When a complex of substitutional aluminum and substitutional tin in cubic diamond (C) (charge 0, spin 1/2, about Cs symmetry, nucleus: C with 4 C at 1.50 to 1.62 Å and 1 Al at 2.11 Å, 2.98 Å from the atom with the most spin, mean of 2 alike) is calculated with DD-PBE0 on HSE06 geometries, the ¹³C isotropic hyperfine parameter a_iso is -13.6 MHz, the dipolar ¹³C hyperfine coupling constant T (A∥ = a_iso + 2T) is 1.23 MHz and the spin density integrated over the atom's Voronoi cell is 0.002 electrons.
When a complex of carbon on the silicon site and a sulfur-for-carbon substitution in 4H-SiC (4H polytype, charge +1, spin 1/2, on the hexagonal site of C and the quasi-cubic site of Si, about Cs symmetry, nucleus: C with 4 Si at 1.87 to 1.90 Å, 4.34 Å from the atom with the most spin, mean of 2 alike) is calculated with r²SCAN on HSE06 geometries (remark: in a test radical the isotropic part was over 25% off the all-electron value), the ¹³C isotropic hyperfine parameter a_iso is 16.4 MHz and the dipolar ¹³C hyperfine coupling constant T (A∥ = a_iso + 2T) is 1.34 MHz.